formula & case & theory & remark & result \\
\hline
(OH + H)/Si(100)-(2×1) (one pair per dimer, all OH on one side of the row) & O atom (in C3H6O2; bonded to H and C) of reacted EtCOOH (inserted into a surface Si-Si bond), coverage 0.85 per nm² & r2SCAN+rVV10 & other products may be lower & d_O-H 0.97 angstrom; d_O-C 1.44 angstrom; height h above the top non-H atom of the adsorbate-free slab 0.2 angstrom \\
o-Hf$_{0.5}$Zr$_{0.5}$O$_2$ layer with TiN(111) contacts on both sides and a surplus of 5.6 O atoms per nm² & Hf atom (bonded to 5 O at 2.05 to 2.15 Å and 1 F at 2.17 Å; bonded to the added F; 3.0 Å into the orthorhombic Hf0.5Zr0.5O2 from the electrode's outer plane that the polarization points towards) at F on O's site (2.0 Å into the orthorhombic Hf0.5Zr0.5O2 from the electrode's outer plane that the polarization points towards) in a stack & r2SCAN ΔSCF & atoms' shifts narrowly missed their lab check; one small model of the interface; the oxide has a head-to-head domain wall; a final state screened by an electron from the metal, up to 1 eV under the poorly screened one; the oxide's binding energies are probably too high & Hf 4f XPS binding energy difference (solid vs. Fermi level minus gas-phase HfF$_4$ vs. vacuum level) -8.81 eV \\
diffusion of the Sc self-interstitial along the coincidence interface of Al3Sc(111) with Si-terminated 3C-SiC(111) & matched at 4:13 surface cells, rotated by 13.9°, SiC strained by 4.1% and 4.1% & PBEsol & the same calculation in r2SCAN missed its lab check; an idealized interface; the defect's lowest form includes an antisite, and might come apart; a path might leave an antisite behind; may depend on the cell's width & energy barrier to migration along [10$\bar{1}$] 1.76 eV; energy barrier to migration along [$\bar{1}$2$\bar{1}$] 1.76 eV; minimum migration barrier over directions, relative to the bulk value 0.94 eV; migration barrier in the easiest direction minus the bulk's, plus the segregation energy -1.41 eV \\
amorphous ternary oxide containing gallium and zinc in a mole ratio of 1 to 1 & O atom (bonded to 2 Ga and 1 Zn; 2.96 Å from the defect) (the higher in coupling of 2 such) at an O vacancy holding one H (charge +1; as H on metal; the missing O was bonded to 1 Ga and 3 Zn; nearest metals Zn at 1.7 Å, Zn at 1.8 Å, Zn at 2.6 Å, Ga at 3.2 Å and Ga at 3.2 Å) & r2SCAN & such values missed their lab check; a learned potential made the glass; includes a lasting rearrangement of the glass & ¹⁷O quadrupole coupling constant (C_Q) 5.26 MHz; quadrupolar asymmetry 0.55 \\